Calculated properties

GaMe3 adsorbed on chlorinated monoclinic HfO2(-111), with 2.3 terminal Cl and 6.9 bridging Cl per nm², adsorbed without dissociation, 0.76/nm² / ωB97M-V//r2SCAN+rVV10 (remark: not checked against measurements) / E_slab+ads − E_slab − E_ads,free -0.56 eV
EtNH2 adsorbed on amorphous Al2O3 with 7.2 OH per nm², coverage 0.90 per nm², intact / RPBE-D3//r2SCAN+rVV10 (remark: not checked against measurements; one small patch, and a learned potential made the glass; the surface is metastable, as it has a lower form) / E_slab+ads − E_slab − E_ads,free -1.37 eV
MoCl5 on an amorphous SiO2 surface with an Si-CH3 density of 4.1 nm⁻², adsorbed without dissociation, 0.69/nm² / rev-vdW-DF2//r2SCAN+rVV10 (remark: not checked against measurements; one small patch, and a learned potential made the glass) / E_slab+ads − E_slab − E_ads,free -0.48 eV
Al(C2H5)I2 adsorbed on the (110) facet of Al3Ti with Al as the terminating layer / r2SCAN+rVV10//rev-vdW-DF2 (remark: the same calculation in rev-vdW-DF2 missed its lab check) / chemisorption or physisorption energy (negative if bound) -2.15 eV / formation energy w.r.t. Al(s) + CH4(g) + HI(g) + H2(g) -2.61 eV